DFT results

crystal & space group & case & method & remark & result \\
\hline
Y2ZrSb3 & I4/mmm & (110) surface, 12.0 Å film & DFT-r2SCAN & - & ⟨d_NN⟩ 2.952 Å; film thickness (nucleus to nucleus) 9.564 Å; smallest interatomic separation 2.789 Å \\
BaN₃W & C2/m, #12 & (0 1 0) facet, 7.7 Å thin film & DFT-PBEsol & - & ionization potential (IP) 2.97 eV \\
IrPt2Al3 & I4/mmm & neutral Al vacancy (next to 4 Al, 4 Ir and 4 Pt), 24-atom cell, from the pure elements & PET-OMat-S (machine-learned potential) & - & energy of formation 1.81 eV \\
AlCs₂F₆Na & Fm3̄m, #225 & neutral vacancy on the Al sublattice (V_Al), 40-atom supercell, elemental reference states & DFT-PBEsol & - & energy of formation 17.34 eV \\
BiKMg₂RbSb & Imm2, #44 & - & DFT-PBEsol & - & S-wave velocity of the polycrystalline material 1.778 km s⁻¹; Debye temperature (elastic) 182.6 K \\
NiSn2 & Fm-3m & neutral Sn vacancy, 24-atom cell & DFT-PBEsol & doubtful & density of states within about 0.4 eV of the Fermi energy 0.443 states/eV per atom \\
O₆SrTa₂ & - & thin film exposing the (010) face, slab thickness of about 8 Å, surface indexed in the ordered cell & DFT-PBEsol & - & CBM depth below vacuum 2.71 eV \\
Hg₄Pt₄Zr & I4/mmm, #139 & - & WC & - & density of states within about 0.4 eV of the Fermi energy 0.625 states/eV per atom \\